Computed values

A S<sub>O</sub>-v<sub>O</sub> pair in β-gallia (C2/m, No. 12) (3-fold Ga-coordinated O site (mean distance 1.91 Å) and 3-fold Ga-coordinated O site (mean distance 1.87 Å), total magnetic moment 1 μB for q = +1 and 0 μB for q = 0, metastable configuration for q = +1) was studied in DD-r2SCAN (remark: one charge is never the lowest (negative U); such barriers missed their lab check, and real ones can be far lower), where its classical capture barrier from the configuration-coordinate curves (electron capture at charge +1) equals 0.37 eV and its Marcus capture barrier (electron capture at charge +1) equals 0.43 eV.
Within HSE06, Rh on Ti's site in tetragonal SrTiO3 (I4/mcm) (net spin 2 μB at charge +1 and 1 μB at charge 0) (remark: the carrier changes its orbital on the way; depends on the cell's size; may include a distortion of the host itself; from an extrapolated curve; such barriers missed their lab check, and real ones can be far lower) is found to have a classical capture barrier from the configuration-coordinate curves (electron capture at charge +1) of 0.68 eV and a classical capture barrier from the configuration-coordinate curves (hole capture at charge 0) of 0.00 eV.
Within HISS, the point defect Ni<sub>i</sub> in sapphire (aluminium oxide) (net spin moment: 1 μB for charge +1, 0 μB for charge 0) (remark: one vibration describes it poorly; such barriers missed their lab check, and real ones can be far lower) is found to have a classical capture barrier from the configuration-coordinate curves (electron capture at charge +1) of 0.02 eV and a Marcus capture barrier (electron capture at charge +1) of 0.00 eV.
The point defect O<sub>i</sub> in m-zirconium oxide (net spin moment: 1 μB for charge +1, 0 μB for charge 0) was studied in DD-r2SCAN (remark: one charge is never the lowest (negative U); one vibration describes it poorly; the host also self-traps holes; from an extrapolated curve; such barriers missed their lab check, and real ones can be far lower), where its classical capture barrier from the configuration-coordinate curves (hole capture at charge 0) equals 0.00 eV and its Marcus capture barrier (hole capture at charge 0) equals 0.01 eV.
Within r2SCAN, Au on Si's site next to Bi on Si's site in diamond cubic Si (Fd-3m) (net spin 0 μB at charge 0 and 1 μB at charge -1) (remark: the spin is unsure; such barriers missed their lab check, and real ones can be far lower) is found to have a classical capture barrier from the configuration-coordinate curves (electron capture at charge 0) of 0.08 eV, a Marcus capture barrier (electron capture at charge 0) of 0.08 eV and a Marcus capture barrier (hole capture at charge -1) of 0.60 eV.
The point defect N<sub>i</sub> in ordered Hf<sub>0.5</sub>Zr<sub>0.5</sub>O<sub>2</sub> (Pc, No. 7) (net spin moment: 0 μB for charge -1, 1 μB for charge -2) was studied in HISS (remark: one charge is never the lowest (negative U); such barriers missed their lab check, and real ones can be far lower), where its classical capture barrier from the configuration-coordinate curves (electron capture at charge -1) equals 0.35 eV.
Within r2SCAN, a Mg<sub>Si</sub>-Ti<sub>Si</sub> pair in 4H-carborundum (Si_k–Si_k site pair, M(q = -1) = 1 μ_B, M(q = -2) = 0 μ_B) (remark: such barriers missed their lab check, and real ones can be far lower) is found to have a classical capture barrier from the configuration-coordinate curves (electron capture at charge -1) of 1.29 eV, a Marcus capture barrier (electron capture at charge -1) of 2.04 eV and a Marcus capture barrier (hole capture at charge -2) of 0.28 eV.
Within DD-r2SCAN, the point defect Mn<sub>In</sub> in bixbyite indium sesquioxide (In site with 6 O ligands, mean bond length 2.18 Å, net spin moment 3 μB when the charge is +1 and 4 μB when it is 0, metastable geometry at charge 0) (remark: such barriers missed their lab check, and real ones can be far lower) is found to have a classical capture barrier from the configuration-coordinate curves (electron capture at charge +1) of 0.00 eV and a Marcus capture barrier (electron capture at charge +1) of 0.00 eV.
S on N's site next to a vacancy of Ga in wurtzite GaN (P63mc) (net spin 1 μB at charge -1 and 0 μB at charge -2) was studied in DD-r2SCAN (remark: such barriers missed their lab check, and real ones can be far lower), where its classical capture barrier from the configuration-coordinate curves (electron capture at charge -1) equals 0.25 eV, its Marcus capture barrier (electron capture at charge -1) equals 0.29 eV and its Marcus capture barrier (hole capture at charge -2) equals 0.93 eV.
Within r2SCAN, a N<sub>As</sub>-H<sub>i</sub> pair in zinc-blende gallium(III) arsenide (spin magnetic moments of 1 and 0 μB in charge states 0 and -1, respectively, metastable in charge state -1) (remark: one charge would lose its carrier to a band; such barriers missed their lab check, and real ones can be far lower) is found to have a classical capture barrier from the configuration-coordinate curves (electron capture at charge 0) of 0.16 eV, a Marcus capture barrier (electron capture at charge 0) of 0.15 eV and a Marcus capture barrier (hole capture at charge -1) of 0.76 eV.
The point defect Te<sub>O</sub> in wurtzite zinc(II) oxide (P6<sub>3</sub>mc, No. 186) (spin magnetic moments of 0 and 1 μB in charge states +4 and +3, respectively, metastable in charge state +3) was studied in HISS (remark: the same atoms are lower as another defect; a lower electronic state was found; one charge is never the lowest (negative U); an unsure charge correction; one vibration describes it poorly; such barriers missed their lab check, and real ones can be far lower), where its classical capture barrier from the configuration-coordinate curves (electron capture at charge +4) equals 0.81 eV, its Marcus capture barrier (electron capture at charge +4) equals 0.07 eV, its classical capture barrier from the configuration-coordinate curves (hole capture at charge +3) equals 0.41 eV and its Marcus capture barrier (hole capture at charge +3) equals 0.10 eV.
Within HISS, S on O's site in rutile SnO2 (P42/mnm) (net spin 1 μB at charge +5 and 0 μB at charge +4) (remark: one charge is never the lowest (negative U); the same atoms are lower as another defect; it has rearranged away from the named sites; an unsure charge correction; such barriers missed their lab check, and real ones can be far lower) is found to have a classical capture barrier from the configuration-coordinate curves (electron capture at charge +5) of 0.33 eV, a Marcus capture barrier (electron capture at charge +5) of 0.24 eV, a classical capture barrier from the configuration-coordinate curves (hole capture at charge +4) of 0.04 eV and a Marcus capture barrier (hole capture at charge +4) of 0.05 eV.
A Ti<sub>Si</sub>-H<sub>i</sub> pair in β-trisilicon tetranitride (spin magnetic moments of 1 and 0 μB in charge states 0 and -1, respectively, metastable in charge state -1) was studied in HSE06 (remark: a lower electronic state was found; such barriers missed their lab check, and real ones can be far lower), where its classical capture barrier from the configuration-coordinate curves (electron capture at charge 0) equals 0.00 eV and its Marcus capture barrier (electron capture at charge 0) equals 0.01 eV.
The point defect Ga<sub>Ti</sub> in rutile titania (net spin moment: 2 μB for charge +1, 1 μB for charge 0) was studied in DD-r2SCAN (remark: depends on the cell's size; from an extrapolated curve; such barriers missed their lab check, and real ones can be far lower), where its classical capture barrier from the configuration-coordinate curves (electron capture at charge +1) equals 0.74 eV and its Marcus capture barrier (electron capture at charge +1) equals 0.71 eV.
A C<sub>O</sub>-La<sub>Hf</sub> pair in monoclinic hafnium dioxide (O site with Hf coordination number 4 and average bond distance 2.20 Å, supercell moment 1 μB for charge 0, 0 μB for charge -1) was studied in HISS (remark: such barriers missed their lab check, and real ones can be far lower), where its classical capture barrier from the configuration-coordinate curves (electron capture at charge 0) equals 0.56 eV and its Marcus capture barrier (electron capture at charge 0) equals 0.46 eV.
Within r2SCAN, the point defect Sn<sub>Y</sub> in C-type yttrium(III) oxide (Y site with O coordination number 6 and average bond distance 2.28 Å, supercell moment 1 μB for charge 0, 0 μB for charge -1) (remark: one charge is never the lowest (negative U); such barriers missed their lab check, and real ones can be far lower) is found to have a classical capture barrier from the configuration-coordinate curves (electron capture at charge 0) of 0.08 eV and a Marcus capture barrier (electron capture at charge 0) of 0.05 eV.